First-principles data

r²SCAN+rVV10 on rescaled r²SCAN geometries predicts that Cl at a vacancy trap on the Ir sublattice of iridium(IV) oxide (IrO2) (P42/mnm, tetragonal) (remark: not checked against measurements) has a log10 of the vacancy concentration per host atom required to trap 50% of the Cl at 100 °C of -54.4, a log10 of the vacancy concentration per host atom required to trap 50% of the Cl at 400 °C of -30.0 and a log10 of the vacancy concentration per host atom required to trap 50% of the Cl at 800 °C of -18.8.
DFT (r2SCAN) predicts that Cl at a vacancy trap on the N sublattice of Nb4N3 (I4/mmm, tetragonal) (most stable of the nonequivalent N vacancy sites) (remark: not checked against measurements; includes the vacancy's move to another kind of site) has a log10 of the vacancy concentration per host atom required to trap 50% of the Cl at 100 °C of -11.7, a log10 of the vacancy concentration per host atom required to trap 50% of the Cl at 400 °C of -6.7 and a log10 of the vacancy concentration per host atom required to trap 50% of the Cl at 800 °C of -4.4.
PBEsol on rescaled r²SCAN geometries predicts that Cl trapped at a vacancy in Ag (Fm-3m) (remark: not checked against measurements) has a log10 of the vacancy concentration per host atom required to trap 50% of the Cl at 100 °C of -44.0, a log10 of the vacancy concentration per host atom required to trap 50% of the Cl at 400 °C of -24.8 and a log10 of the vacancy concentration per host atom required to trap 50% of the Cl at 800 °C of -15.9.
RPBE on rescaled r²SCAN geometries predicts that Cl trapped at a vacancy of Hf in HfC (Fm-3m) (remark: not checked against measurements; the lone vacancy reconstructs, with host C displaced off the lattice sites) has a log10 of the vacancy concentration per host atom required to trap 50% of the Cl at 100 °C of -79.2, a log10 of the vacancy concentration per host atom required to trap 50% of the Cl at 400 °C of -43.4 and a log10 of the vacancy concentration per host atom required to trap 50% of the Cl at 800 °C of -26.8.
PBEsol on rescaled r²SCAN geometries gives Cl at a vacancy trap on the Si sublattice of tungsten silicide (WSi2) (I4/mmm, tetragonal) (remark: not checked against measurements) a log10 of the vacancy concentration per host atom required to trap 50% of the Cl at 100 °C of -89.8, a log10 of the vacancy concentration per host atom required to trap 50% of the Cl at 400 °C of -49.9 and a log10 of the vacancy concentration per host atom required to trap 50% of the Cl at 800 °C of -31.4.